{"compound": "LiEu2Pd4Si3", "space_group": "P-4m2, tetragonal", "method": "DFT-r2SCAN", "electrons per atom (filled shells, Si 3p)": 2.9, "band centre from the Fermi level (filled shells, Si 3p) [eV]": -3.11}
{"compound": "TlCe(CO3)2", "space_group": "C2/c, monoclinic", "method": "r2SCAN+U", "electron density of states mass [m_e]": 16, "effective density of conduction states at 300 K [per cm³]": 1.6e+21, "distance to the next conduction band of its spin [eV]": 0.00, "distance to the conduction bottom of the other spin [eV]": 0.72, "hole density of states mass [m_e]": 31, "effective density of valence states at 300 K [per cm³]": 4.3e+21}
{"compound": "Zr5Ru4Au", "space_group": "P4/mmm, tetragonal", "method": "DFT-r2SCAN", "volume [Å³/atom]": 17.9}
{"compound": "Sc4ZnGeC2", "space_group": "P-6m2, hexagonal", "method": "DFT-r2SCAN", "reflectance (450 nm) [%]": 45, "reflectance (550 nm) [%]": 52, "reflectance (633 nm) [%]": 53, "reflectance (650 nm) [%]": 53}
{"compound": "La2MnSb4", "space_group": "P-4m2, tetragonal", "method": "r2SCAN+rVV10", "mean Bader charge (La) [e]": 1.52, "mean Bader charge (Mn) [e]": 0.52, "mean Bader charge (Sb) [e]": -0.89}
{"compound": "BaRh3BAs", "space_group": "Cmcm, orthorhombic", "method": "DFT-r2SCAN", "energy of formation [eV/atom]": -0.59}
{"compound": "CaMg3In2", "space_group": "C2/m, monoclinic", "method": "DFT-r2SCAN", "unscreened plasma energy of free electrons [eV]": 3.85, "least unscreened plasma energy over polarisations [eV]": 3.53, "lowest plasmon [eV]": 11.11, "plasmonic quality −ε1/ε2 at 633 nm": 0.48, "sunlight absorbed by an opaque piece [%]": 31, "daylight through a 10 nm film [%]": 16}
{"compound": "Ba3Zn5Sc2O11", "space_group": "F-43m, cubic", "method": "DFT-HSE06", "calculated least direct gap [eV]": 4.16, "calculated band gap with spin-orbit coupling [eV]": 4.15}
{"compound": "Ti5Pd4In", "space_group": "Pmmm, orthorhombic", "method": "DFT-r2SCAN", "net moment [μB/atom]": 0.00}
{"compound": "SrSi6N8", "space_group": "Imm2", "method": "DFT-r2SCAN", "electron mass (along b) [m_e]": 0.97, "electron mass (along a) [m_e]": 1.2, "electron mass (along c) [m_e]": 3.7}
{"compound": "NaTl3Mn2Cl9", "space_group": "P-3m1", "method": "DFT-HSE06", "calculated band gap [eV]": 0.00}
{"compound": "Cs3GeF7", "space_group": "P4/mbm", "method": "r2SCAN + spin-orbit coupling", "valence spin splitting [meV]": 0.00, "valence spin splitting coefficient α [eV Å]": 0.00, "conduction spin splitting [meV]": 0.00, "conduction spin splitting coefficient α [eV Å]": 0.00}
{"compound": "Y6SnP2S3", "space_group": "C2/m, monoclinic", "method": "DFT-r2SCAN", "plasma frequency [eV]": 3.73, "rms Fermi velocity [×10⁵ m/s]": 6.36, "resistivity times mean free path [×10⁻¹⁶ Ω m²]": 24.2, "lowest plasma frequency [eV]": 3.49, "highest plasma frequency [eV]": 3.92, "resistivity times mean free path along best axis [×10⁻¹⁶ Ω m²]": 22.6}
{"compound": "Mn2Ru(CN)6", "space_group": "P-31m, trigonal", "method": "DFT-HSE06", "calculated least direct gap [eV]": 4.60}
{"compound": "Sr2MnNbO6", "space_group": "C2/c", "method": "r2SCAN+U", "largest spin moment within a sphere [μB]": 3.34, "best other order less best altermagnet [meV per magnetic atom]": -19}
{"compound": "Ti4MnIr5", "space_group": "P4/mmm, tetragonal", "method": "DFT-r2SCAN", "field gradient Vzz (Mn) [×10²¹ V/m²]": 0.52, "field gradient's asymmetry (Mn)": 0.00, "quadrupole coupling size (Mn) [MHz]": 4.15, "highest NQR line (Mn) [MHz]": 1.25}
{"compound": "SrRh3Ge2", "space_group": "P6/mmm, hexagonal", "method": "DFT-r2SCAN", "reflectance (450 nm) [%]": 48, "reflectance (550 nm) [%]": 63, "reflectance (633 nm) [%]": 63, "reflectance (650 nm) [%]": 62}
{"compound": "Ce2MgCu2", "space_group": "P4/mbm", "method": "DFT-r2SCAN", "field gradient Vzz (Mg) [×10²¹ V/m²]": 0.66, "field gradient's asymmetry (Mg)": 0.03, "quadrupole coupling size (Mg) [MHz]": 3.16, "highest NQR line (Mg) [MHz]": 0.948, "field gradient Vzz (Cu) [×10²¹ V/m²]": 5.28, "field gradient's asymmetry (Cu)": 0.46}
{"compound": "Ba2Zn3GaAl4", "space_group": "P-4m2, tetragonal", "method": "DFT-r2SCAN", "energy of formation [eV/atom]": -0.30}
{"compound": "MnCo2", "space_group": "P-3m1", "method": "DFT-r2SCAN", "mean Bader charge (Mn) [e]": 0.38, "mean Bader charge (Co) [e]": -0.19}
{"compound": "CaY2Sn2", "space_group": "P4/mbm, tetragonal", "method": "DFT-r2SCAN", "permittivity at 633 nm (ε1)": 6.3, "permittivity at 633 nm (ε2)": 16}
{"compound": "CuPdSe4", "space_group": "C2/m, monoclinic", "method": "DFT-r2SCAN", "interband ε2 (0.5 eV)": 86, "interband ε2 (0.75 eV)": 70, "interband ε2 (1 eV)": 64, "interband ε2 (1.25 eV)": 40, "interband ε2 (1.5 eV)": 28, "interband ε2 (2 eV)": 19}
{"compound": "K2GeS6O21", "space_group": "P-3, trigonal", "method": "DFT-r2SCAN", "electrons per atom (filled shells, S 3p)": 1.4, "band centre from the valence band top (filled shells, S 3p) [eV]": -6.40, "electrons per atom (filled shells, O 2p)": 4.8, "band centre from the valence band top (filled shells, O 2p) [eV]": -2.91}
{"compound": "cubic perovskite RbCdF3", "method": "DFT-r2SCAN", "electron density of states mass [m_e]": 0.45, "effective density of conduction states at 300 K [per cm³]": 7.6e+18, "distance to the next conduction band [eV]": 4.72, "hole mass [m_e]": 1.1, "hole density of states mass [m_e]": 6.9, "effective density of valence states at 300 K [per cm³]": 4.6e+20}